Computed values

## gas-phase reaction SiCl(CH3)3 + HI → SiI(CH3)3 + HCl
r²SCAN-D4//ωB97X-D3(BJ) results
remark: the same calculation in ωB97M-V missed its lab check on activation energies
H(TS) − H(separated reactants) at 298 K on the singlet (S = 0) surface: 137.9 kJ mol⁻¹

## InGaZnO4 [P2/m], Al on Zn's site next to a vacancy of In, Ga and Zn ordered in rows, charge -1, spin 1/2, on the In site with 6 O at a mean 2.19 Å, about Cs symmetry
r²SCAN on HSE06 geometries results
sum of Al atomic spin populations: 0.00 electrons
sum of Ga atomic spin populations: 0.00 electrons
sum of In atomic spin populations: -0.01 electrons
sum of O atomic spin populations: 0.99 electrons
sum of Zn atomic spin populations: 0.03 electrons

## β-Ga2O3 [C2/m], Ge_Ga-V_Ga complex, most stable configuration of each charge state
hybrid DFT (HSE06) results
remark: the supercell may bias an open shell's anisotropy; not checked against measurements
rate of change of formation energy with (001) in-plane biaxial tensile strain at charge 0: 243 meV/%
strain coefficient of the formation energy for uniaxial stress along [100], tension positive, charge state q = 0: 6 meV/%

## cassiterite (SnO2), Al_Sn-V_O complex, charge +2, spin 1/2, about Cs symmetry, nucleus: Sn with 6 O at 2.02 to 2.24 Å, 2.24 Å from the atom with the most spin
PBEsol on HSE06 geometries results
spin density integrated over the atom's Voronoi cell: -0.006 electrons

## amorphous SiO2 with 4.1 OH/nm², reaction Si(nBu)(OH)3 → C4H11O3Si* + H* (by O-H scission, opening one of the surface's Si-O bonds; Si(nBu)(OH)3 = butyltrihydroxysilane), 1.45 nm² of surface per supercell
rev-vdW-DF2//r²SCAN+rVV10 results
remark: not checked against measurements; one patch of a glass that a learned potential made; the slab has a lower form
reaction energy to the adsorbed products relative to the separated reactants (annealed surface): -1.49 eV

## Cu [Fm-3m], decohesion at a (111) layer of silicon atoms substituting for copper, Si in the uncleaved crystal, Si areal density 4.52 nm⁻², i.e. 1 per 4 primitive 2D cells, uncharged cell, interlayer spacing 2.06 Å at the cut
DFT (r2SCAN) results
q_Bader(Si): 0.12 e
shortest Si-Cu interatomic distance: 2.525 Å
dilation normal to the plane of the sheet: 0.02 Å

## polar orthorhombic (Pca21) Hf0.5Zr0.5O2 with Ti on 6.25% of the cation sites, (111) film at -1% biaxial strain, one quasi-random Hf15Zr15Ti2O64 cell, lowest unconstrained path found for polarization reversal in 32 formula units
DFT (LDA) results
remark: not checked against measurements
energy barrier to polarisation reversal, ΔEb: 37.6 meV per formula unit

## single Ir adatom at an W-substituted B-type step of Ir(111), with every second edge atom replaced by W
transition-state theory on RPBE with r²SCAN+rVV10's prefactor results
remark: the same calculation in r2SCAN+rVV10 missed its lab check on barriers; the added element's arrangement is assumed
jump rate per path over the step edge to the lower terrace at 25 °C: 5.7e+06 s⁻¹
jump rate per path over the step edge to the lower terrace at 100 °C: 7.2e+07 s⁻¹
jump rate per path over the step edge to the lower terrace at 250 °C: 1.3e+09 s⁻¹
jump rate per path over the step edge to the lower terrace at 400 °C: 6.4e+09 s⁻¹

## Al [Fm-3m], under equibiaxial tensile strain in the (111) plane, relaxed along the normal
DFT (r2SCAN) results
Al–Al bond length (most elongated bond, biaxial strain ε = 0%): 2.820 Å
Al–Al bond length (most elongated bond, biaxial strain ε = 0.8%): 2.843 Å
Al–Al bond length (most elongated bond, biaxial strain ε = 2%): 2.876 Å
Al–Al bond length (most elongated bond, biaxial strain ε = 4%): 2.933 Å
Al–Al bond length (most elongated bond, biaxial strain ε = 6%): 2.989 Å
Al–Al bond length (most elongated bond, biaxial strain ε = 8%): 3.046 Å

## w-Al0.67Sc0.33N with Be at 12.5% of the metal sites and charge-balancing vacancies at 4.17% of the N sites, unstressed, disorder represented by a single Al26Sc16Be6N46 quasirandom cell
HSE06 on r²SCAN+rVV10 geometries results
remark: this method missed its lab check
calculated bandgap (counting any defect levels): 2.5 eV

## gas-phase reaction Mg(NCO)2 → Mg(NCO) + NCO
ωB97M(2)//PBE0-D3(BJ) results
remark: not checked against measurements
bond dissociation energy at 298 K (as an enthalpy): 449.9 kJ mol⁻¹

## amorphous Si3N4 with surface densities of 4.3 NH2 and 4.3 NH per nm², reaction Ru(tmm)(CO)3 → Ru(tmm)(CO)2* + CO (Ru(tmm)(CO)3 = tricarbonyl(trimethylenemethane)ruthenium) at a full inhibitor layer of benzoic acid (bound by PhCOOH + NH2* → C7H5O2* + NH3; 4.3 per nm²), 1.16 nm² supercell, gas pressure 10 Pa
transition-state theory on rev-vdW-DF2//r²SCAN+rVV10 results
remark: not checked against measurements; from a constrained structure, not a true saddle; its edge-sharing tetrahedra may be unusually reactive; one patch of a glass that a learned potential made; the final products' energy is unknown; the slab has a lower form; with estimated vibrations
log10 of the net turnover frequency in s⁻¹ at 150 °C, neglecting competing reactions: -58.5
log10 of the net turnover frequency in s⁻¹ at 250 °C, neglecting competing reactions: -47.4
log10 of the net turnover frequency in s⁻¹ at 350 °C, neglecting competing reactions: -39.8

## Si0.5Ge0.5(100)-(2×1):H surface (one H per dimer atom), reaction Si-H* + ZrCl4 → Si-ZrCl3* + HCl (ligand exchange on a hydrogen-ended surface), slab model with a 1.22 nm² lateral cell
transition-state theory on ωB97M-V//r²SCAN+rVV10 results
remark: not checked against measurements; one random arrangement of the alloy; the products lie above the transition state
log₁₀ of the rate of crossing the barrier from the gas, per free site, in s⁻¹, at p = 1 Torr and T = 100 °C: -14.3
log₁₀ of the rate of crossing the barrier from the gas, per free site, in s⁻¹, at p = 1 Torr and T = 200 °C: -10.8
log₁₀ of the rate of crossing the barrier from the gas, per free site, in s⁻¹, at p = 1 Torr and T = 300 °C: -8.5
log₁₀ of the rate of crossing the barrier from the gas, per free site, in s⁻¹, at p = 1 Torr and T = 400 °C: -6.9
log10 k_ads→TS (k in s⁻¹) at 100 °C: -10.5
log10 k_ads→TS (k in s⁻¹) at 200 °C: -5.5

## dissociation of adsorbed Rh(CH2CHCH2) into adsorbed Rh(CH2CCH2) and an adsorbed H atom on Si-terminated MnP-type RhSi(011) (axes b < a < c)
rev-vdW-DF2 results
remark: this method puts whole depositions too far uphill
ΔE_rxn (species adsorbed separately): 0.67 eV

## bare Mo(110), C atom (in C6H14N; bonded to H, N and 2 C; one of 2 alike) of the adsorbed product of the step SiH3(NiPr2) → SiH3* + NiPr2*, coverage 0.89 per nm²
r²SCAN ΔSCF on r²SCAN+rVV10 geometries results
remark: not checked against measurements; the product may have lower forms
core-level C 1s binding-energy shift (relative to C bonded to H, N and 2 C in gaseous SiH3(NiPr2), after adding the adsorbate-free surface's work function): -1.11 eV
initial-state part of the C 1s shift (relative to C bonded to H, N and 2 C in gaseous SiH3(NiPr2), after adding the adsorbate-free surface's work function): 1.54 eV
final-state (screening) part of the C 1s shift (relative to C bonded to H, N and 2 C in gaseous SiH3(NiPr2), after adding the adsorbate-free surface's work function): -2.65 eV

## splitting of molecularly adsorbed I2 into 2 I adatoms on the Si-terminated (112) facet of tetragonal-phase WSi2
RPBE//rev-vdW-DF2 results
remark: not checked against measurements
ΔE_rxn (species adsorbed separately): -1.93 eV

## gas-phase reaction FeBr2 → FeBr + Br
a collision-limit estimate on ωB97M(2)//PBE0-D3(BJ) results
remark: not checked against measurements; a ground state's spin is unsure
log10 of an upper bound on the high-pressure rate constant in s⁻¹ at 200 °C: -27.3
log10 of an upper bound on the high-pressure rate constant in s⁻¹ at 300 °C: -19.6
log10 of an upper bound on the high-pressure rate constant in s⁻¹ at 400 °C: -14.3

## H interstitial in amorphous In-Zn-O (In:Zn = 5:1), sample #6 (174 atoms), Fermi level at the CBM, relative to ½H2
DD-PBE0 results
remark: a learned potential made the glass; not checked against measurements; includes a lasting rearrangement of the glass
formation energy of a hydroxyl with two nearby trapped electrons at the most stable site in charge state -1: 0.45 eV

## the gas-phase ion-pair formation e⁻ + Ta(OMe)5 → Ta(OMe)4⁺ + OCH3⁻ + e⁻
PBE0-D3(BJ)//ωB97X-D3(BJ) results
remark: not checked against measurements
thermochemical threshold Eth(0 K): 7.34 eV

## single gas-phase pair of neutral Ag and Bi atoms, lowest-lying state found, central collision (b = 0), energy in the centre-of-mass frame
scalar-relativistic PBE0 results
remark: not checked against measurements; lacks spin-orbit coupling, which matters here
closest-approach distance at 1 eV: 2.105 Å
closest-approach distance at 3 eV: 1.989 Å
closest-approach distance at 10 eV: 1.785 Å
closest-approach distance at 30 eV: 1.554 Å
closest-approach distance at 100 eV: 1.281 Å

## freestanding polar orthorhombic (Pmn2_1) HfO2 (110) slab with 3 cation layers, indexed with a = 3.4 Å, b = 5.1 Å, c = 3.8 Å, no adsorbates
one-shot HSE06 on r²SCAN+rVV10 orbitals and geometries results
remark: not checked against measurements
surface energy (mean of both faces): 1.3 J/m2
relative energy with the bulk monoclinic (P21/c) phase set to zero: 764.8 meV per cation
total energy of the corresponding bulk phase relative to the bulk m-phase (P21/c): 136.2 meV per cation

## clean TiN(100) vs. a-SiO2 with 4.1 OH/nm², initial uptake of (benzene)(1,3-cyclohexadiene)ruthenium with no inhibitor, at 10 Pa precursor
transition-state theory on optB88-vdW//r²SCAN+rVV10 (no better than guessing on published processes) results
remark: r2SCAN+rVV10 missed its lab check on sticking probabilities; first steps on ideal surfaces, not a film's selectivity; one patch of a glass that a learned potential made; the limits are for a further step that takes 1 s or no time; the slab has a lower form; this approach missed its lab check on selectivity; uptake on SiO2 may be too low; uptake on TiN(100) may be too high
lower limit of lg(r_TiN(100)/r_SiO2) at 150 °C: 0.0
lower limit of lg(r_TiN(100)/r_SiO2) at 250 °C: 0.6
lower limit of lg(r_TiN(100)/r_SiO2) at 350 °C: 1.3
upper limit of the common logarithm of the ratio of the uptake rate on the (100) surface of TiN to that on SiO2 at 150 °C: 1.1
upper limit of the common logarithm of the ratio of the uptake rate on the (100) surface of TiN to that on SiO2 at 250 °C: 4.5
upper limit of the common logarithm of the ratio of the uptake rate on the (100) surface of TiN to that on SiO2 at 350 °C: 6.9

## diamond cubic Si [Fd-3m], Mo on Si's site, net spin 2 μB at charge 0 and 1 μB at charge -1
hybrid DFT (HSE06) results
configuration-coordinate difference ΔQ between the q = 0 and q = -1 equilibrium geometries: 0.66 amu^½ Å
largest single-atom relaxation between charge states 0 and -1: 0.04 Å

## reaction Ru(cyclo[C(CH(CH3)2)CHCHC(CH2)CHCH])(chd)* → Ru(chd)* + cyclo[C(CH(CH3)2)CHCHC(CH2)CHCH]* on Ru(0001), chd: 1,3-cyclohexadiene
optB88-vdW//rev-vdW-DF2 results
remark: the same calculation in rev-vdW-DF2 missed its lab check
activation energy (Ea) relative to the adsorbed reactant state: 0.63 eV

## Pt(001)/P4mm-PbTiO3(001)/Pt(001) junction in short circuit, thickness 17 cation planes, terminated by PbO, in-plane biaxial strain -3%, face-centered cubic platinum strained to match the ferroelectric, abrupt junctions, single-domain state
r²SCAN+rVV10 results
remark: the same calculation in HSE06 missed its lab check
electron barrier height for polarization directed away from the interface: 1.71 eV
Φn (P pointing toward the interface): 0.92 eV
hole Schottky barrier height with polarization pointing away from the interface: 0.37 eV
hole barrier Φh at the interface with positive bound polarization charge: 1.17 eV

## rutile cell of 8 TiO2 formula units with 1 O replaced with N and 1 H inserted interstitially, lowest-energy config. found, stress = 0, SG Cm, ideal rutile axes, a ≤ b
DFT (LDA) results
remark: the same calculation in r2SCAN+rVV10 missed its lab check; undoped rutile TiO2 comes out much too soft
wavenumber of the soft transverse optical phonon polarised along a: 63 cm^-1
frequency of the soft mode polarized along b: 63 cm^-1
soft-mode frequency along the c axis: 102 cm^-1
proportion of the ionic dielectric response along a arising from the soft phonon: 0.32
soft-mode share of the b-axis lattice permittivity: 0.14
fraction of the c-axis ionic permittivity due to the soft mode: 0.23

## gas-phase dissociation Se(SiMe3)2⁺ → Se(SiMe3) + SiMe3⁺
ωB97M-V//ωB97X-D3(BJ) results
remark: not checked against measurements
E_diss at 0 K: 1.82 eV

## gas-phase reaction Al(CH3CH(CH3)O)(CH3)2 + cyclo[NHSiH2NHSiH2] → Al(cyclo[NSiH2NHSiH2])(CH3)2 + CH3CH(CH3)OH, second reactant: a molecular model of a silazane ring of two Si; surface modeled: silicon nitride
ωB97M-V//ωB97X-D3(BJ) results
remark: not checked against measurements; a structure keeps a stray imaginary mode
enthalpy of reaction at 298 K: 24.3 kJ mol⁻¹
Gibbs free energy change for the reaction at 100 °C and 1 bar: 25.7 kJ mol⁻¹
Gibbs free energy change for the reaction at 200 °C and 1 bar: 26.2 kJ mol⁻¹
Gibbs free energy change for the reaction at 300 °C and 1 bar: 26.7 kJ mol⁻¹
Gibbs free energy change for the reaction at 400 °C and 1 bar: 27.3 kJ mol⁻¹

## Al(Me-amd)I2* → Al(Me-amd)I* + I* on the Al/Co-terminated CoAl(110) surface, Me-amd: N,N'-dimethylacetamidinate
harmonic transition-state theory on r²SCAN+rVV10//rev-vdW-DF2 results
remark: the same calculation in rev-vdW-DF2 missed its lab check on barriers; an adsorbate has partly split; the slab's lower magnetic state isn't used
200 °C forward rate constant, log10(k/s⁻¹): 10.4
300 °C forward rate constant, log10(k/s⁻¹): 10.8
400 °C forward rate constant, log10(k/s⁻¹): 11.1

## hydroxylated monoclinic ZrO2(-111) with 4.5 bridging OH nm⁻², H2 adsorbed on a full inhibitor layer of acetic acid (bound by AcOH + OH* → C2H3O2* + H2O; 4.5 per nm²), 1.33 nm² supercell, gas pressure 10 Pa
transition-state theory on optB88-vdW//r²SCAN+rVV10 results
remark: r2SCAN+rVV10 missed its lab check on layers' densities and losses
log10 of the equilibrium site occupancy (fraction of sites) by the intact molecule at 250 °C, neglecting reactions: -7.5

## gas-phase dissociative ionization e⁻ + B(O)Me → BMe + O⁺ + 2 e⁻
ωB97M-V//ωB97X-D3(BJ) results
remark: not checked against measurements; unsure, as CCSD(T) disagrees
thermochemical threshold Eth(0 K): 23.01 eV

## sulfur at the Σ5 [001](210) symmetrical tilt grain boundary in fcc rhodium, interstitial solute, 3.1×10¹⁴ atoms/cm²
DFT (r2SCAN) results
remark: the solute changed the boundary's structure
nearest-neighbor S-Rh distance (shortest): 2.21 Å
q_Bader(S solute): -0.30 e
solute-induced expansion normal to the boundary (relative to the clean boundary): 0.36 Å